{"formula": "zirconium rhodium oxide (Zr3RhO)", "sg": "Cmcm", "xc": "r²SCAN", "L* (CIELAB colour)": 78, "CIE a*": -3, "color parameter b*": 5, "C*": 5}
{"formula": "La-In-Ga compound La3In4Ga2", "sg": "C2/m", "xc": "r²SCAN", "L* (CIELAB colour)": 74, "CIE a*": 1, "color parameter b*": -1, "C*": 1}